First-principles data

With HSE06+rVV10 on r²SCAN+rVV10 geometries, we obtain for one Sb atom on free-standing pristine monolayer 1H-WSe2 (remark: not checked against measurements; assumes that the spin changes freely) a trans-sheet penetration energy barrier measured from the as-landed position of 5.16 eV. Calculations on one Y atom on free-standing monolayer h-BN with a four-atom hole (one B and its three neighbours) with RPBE on r²SCAN+rVV10 geometries (remark: not checked against measurements; leaving the opening costs more) yield a trans-sheet penetration energy barrier measured from the as-landed position of 0.11 eV. With rev-vdW-DF2 on r²SCAN+rVV10 geometries, we obtain for single Ag atom on freestanding 1H-WS2 monolayer with two adjacent S column vacancies (four S atoms missing) (remark: not checked against measurements) a trans-sheet penetration energy barrier measured from the as-landed position of 3.55 eV. Calculations on one Sn atom on free-standing monolayer 1H-WS2 with two neighbouring empty S columns with RPBE on r²SCAN+rVV10 geometries (remark: not checked against measurements) yield a trans-sheet penetration energy barrier measured from the as-landed position of 3.97 eV. With rev-vdW-DF2 on r²SCAN+rVV10 geometries, we obtain for one Cu atom adsorbed on 6% biaxially tensile-strained free-standing pristine monolayer 1H-WSe2 (remark: not checked against measurements) a trans-sheet penetration energy barrier measured from the as-landed position of 0.74 eV. With HSE06+rVV10 on r²SCAN+rVV10 geometries, we obtain for single Na adatom on a free-standing pristine 1H-MoS2 monolayer (remark: not checked against measurements) a trans-sheet penetration energy barrier measured from the as-landed position of 7.90 eV. With RPBE on r²SCAN+rVV10 geometries, we obtain for one Cu atom adsorbed on 6% biaxially tensile-strained free-standing pristine monolayer 1H-MoS2 (remark: not checked against measurements) a trans-sheet penetration energy barrier measured from the as-landed position of 2.38 eV. With RPBE on r²SCAN+rVV10 geometries, we obtain for one In adatom on free-standing monolayer 1H-MoS2 with three vacant S columns around one ring (remark: not checked against measurements) a trans-sheet penetration energy barrier measured from the as-landed position of 2.96 eV and an energy barrier for passing through the monolayer from its lowest-energy site of 2.96 eV. With RPBE on r²SCAN+rVV10 geometries, we obtain for one Cu atom on free-standing pristine monolayer h-BN (remark: not checked against measurements) a trans-sheet penetration energy barrier measured from the as-landed position of 6.30 eV. Calculations on Ni/GaS monolayer with one upper-face S monovacancy (one Ni atom, no substrate) with RPBE on r²SCAN+rVV10 geometries (remark: not checked against measurements; a trap on the path costs more to leave; from below, a trap on the path costs more to leave) yield an E_b(top→bottom) through the sheet, referenced to the landing site of 1.63 eV and a penetration barrier from below, relative to the landing site of 0.45 eV. Calculations on one lithium atom on free-standing monolayer 1H-MoS2 with a vacancy of one molybdenum and three of its sulfur neighbours (cut from the upper face) with rev-vdW-DF2 on r²SCAN+rVV10 geometries (remark: not checked against measurements; leaving the opening costs more) yield an E_b(top→bottom) through the sheet, referenced to the landing site of 0.20 eV and a penetration barrier from below, relative to the landing site of 0.25 eV. With HSE06-D3(BJ) on r²SCAN+rVV10 geometries, we obtain for one Se atom + free-standing SV graphene (one C vacancy) (remark: r2SCAN+rVV10 missed the one such barrier measured; only between two bound sites, not for getting free; partly strain, at r2SCAN+rVV10's lattice constant) an energy barrier from its landing spot through the sheet to the opposite side of 4.01 eV.